r2SCAN+rVV10 run on amorphous HfO2 with 6.7 OH/nm², reaction O-H* + Hf(MeCp)2Me(OMe) → O-Hf(MeCp)2(OMe)* + CH4 (Hf(MeCp)2Me(OMe) = methoxo(methyl)bis(methylcyclopentadienyl)hafnium) at a full inhibitor layer of ethanol (bound by EtOH + OH* → C2H5O* + H2O; 5.9 per nm²), 1.19 nm² cell (remark: not checked against measurements; a higher saddle may lie on the way; a surface atom is drawn up, over an unknown barrier; an unconfirmed saddle; one patch of a glass that a learned potential made) finished: apparent barrier (transition state vs. separated reactants) = 2.56 eV, ETS − EIS, with the adsorbed state as initial state (IS) = 3.40 eV, inhibitor-induced shift in transition-state energy (inhibited minus uninhibited surface, each at its best site) = 3.18 eV